Crystal  Space group  Method  Result
Rh2PdPt3  P4/mmm  DFT (r2SCAN)  average spin moment per Rh atom including induced moments 0.93 μ_B
La4RuAu3  P4/mmm, #123  DFT (r2SCAN)  average spin moment per Ru atom including induced moments 0.33 μ_B
elpasolite K2NaFeF6  -  r2SCAN+U  average spin moment per Fe atom including induced moments 5 μ_B
VFeSb  F-43m, #216  DFT (r2SCAN)  average spin moment per V atom including induced moments 1.46 μ_B; average spin moment per Fe atom including induced moments 1.46 μ_B
NaCrTi2O6  C2/c, #15  r2SCAN+U  average spin moment per Cr atom including induced moments 3 μ_B
Na2ZnCoF6  P21/c  r2SCAN+U  average spin moment per Co atom including induced moments 3 μ_B
Ba2CaRuO6  Fm-3m  DFT (r2SCAN)  average spin moment per Ru atom including induced moments 1.98 μ_B
linarite (PbCu(SO4)(OH)2)  -  r2SCAN+U+rVV10  average spin moment per Cu atom including induced moments 1 μ_B
C3H7MnNO6  Pna21, #33  r2SCAN+U+rVV10  average spin moment per Mn atom including induced moments 5 μ_B
Er2Co(SO4)2(TeO3)2  P-1, #2  r2SCAN+U  average spin moment per Co atom including induced moments 3 μ_B
Ti2V2In  I4/mmm, #139  DFT (r2SCAN)  average spin moment per V atom including induced moments 2.13 μ_B
Na3ScCr2S6  C2/m, #12  DFT (r2SCAN)  average spin moment per Cr atom including induced moments 3 μ_B
SrV(PO4)2  C2/m  r2SCAN+U  average spin moment per V atom including induced moments 1 μ_B
Cr2SiO4 (chromium(II) orthosilicate)  Fddd, #70  r2SCAN+U  average spin moment per Cr atom including induced moments 4 μ_B
Ag2CuCl6  P21/c, #14  DFT (r2SCAN)  average spin moment per Cu atom including induced moments 1 μ_B
CoPO4 (cobalt(III) phosphate)  C2221, #20  r2SCAN+U  average spin moment per Co atom including induced moments 4 μ_B
CuCo2(AsO4)2  P-1, #2  r2SCAN+U  average spin moment per Cu atom including induced moments 1 μ_B; average spin moment per Co atom including induced moments 3 μ_B
NdNiO2  P4/mmm  DFT (r2SCAN)  average spin moment per Ni atom including induced moments 0.97 μ_B
NiC4O4·4H2O  C2/c  r2SCAN+U+rVV10  average spin moment per Ni atom including induced moments 2 μ_B
Ba2LaCo2TaO8  P2/m, #10  DFT (r2SCAN)  average spin moment per Co atom including induced moments 2.84 μ_B
CuMn2(PO4)2  P-1  r2SCAN+U  average spin moment per Cu atom including induced moments 1 μ_B; average spin moment per Mn atom including induced moments 5 μ_B
MnSbO  P4/nmm, #129  DFT (r2SCAN)  average spin moment per Mn atom including induced moments 4.46 μ_B
Mn2VCl6  C2/m, #12  r2SCAN+U+rVV10  average spin moment per Mn atom including induced moments 5 μ_B; average spin moment per V atom including induced moments 3 μ_B
MnScInTe3  P21/m, #11  DFT (r2SCAN)  average spin moment per Mn atom including induced moments 4.8 μ_B